Calculated properties

Crystal & Space group & System & Theory & Remark & Result \\
\hline
Cr$_{2}$AlTe$_{4}$ & Fd-3m, cubic & (211) surface & DFT-r2SCAN & - & surface energy σ 0.45 J/m2 \\
Ge$_{2}$Te$_{3}$ & R-3m, rhombohedral & - & r²SCAN+rVV10 & - & G-modulus 8 GPa; E 21 GPa \\
Sc$_{4}$ZnN$_{3}$ & P6$_{3}$/mmc, hexagonal & - & DFT-r2SCAN & - & calculated VBM–CBM gap 0.00 eV \\
TcReO$_{6}$ & Fm-3m, cubic & - & DFT-r2SCAN & - & mean atomic volume 13.1 Å³/atom \\
GaHgCuGeTe$_{5}$ & C2, monoclinic & - & DFT-HSE06 & - & calculated minimum direct band gap 0.66 eV; mass per unit volume 6.25 g/cc; decomposition energy (negative if stable) 21 meV atom⁻¹ \\
VCs$_{4}$Se$_{4}$ & P-42$_{1}$c, tetragonal & (101) surface & DFT-r2SCAN & - & surface energy σ 0.14 J/m2 \\
Te$_{4}$S & C2, monoclinic & - & r²SCAN's bands fitted to HSE06's (with spin-orbit coupling) & - & band gap used in the calculation (HSE06 with spin-orbit coupling) 0.89 eV \\
Al$_{6}$Sb$_{4}$O$_{15}$ & P3, trigonal & - & DFT-HSE06 & - & calculated minimum direct band gap 5.00 eV \\
Sn$_{7}$Te$_{2}$Cl$_{10}$ & P1, triclinic & (3-20) surface & r²SCAN+rVV10 & may be polar & surface energy σ 0.24 J/m2 \\
Nb$_{3}$TeIBr$_{3}$Cl$_{3}$ & P3m1, trigonal & - & DD-r²SCANH with spin-orbit coupling & - & calculated VBM–CBM gap 1.81 eV \\
K2CdZnP2 & Pmma & - & r²SCAN+rVV10 & - & G-modulus 27 GPa; E 66 GPa \\
In$_{2}$La$_{3}$Ca & P4/mmm, tetragonal & (110) surface & DFT-PBEsol & - & surface energy σ 0.75 J/m2 \\